Computed values

luzonite Ga3AlAs4 [P-43m], F on As's site, an ordered alloy
functional: DD-RSH-CAM
nearest-neighbor F-Al distance (charge state +2): 1.72 angstrom
F displacement from the ideal lattice site, charge state +2: 0.61 angstrom
nearest-neighbor F-Al distance (charge state 0): 1.77 angstrom
F displacement from the ideal lattice site, charge state 0: 1.21 angstrom
nearest-neighbor F-Al distance (charge state -2): 1.68 angstrom
F displacement from the ideal lattice site, charge state -2: 1.19 angstrom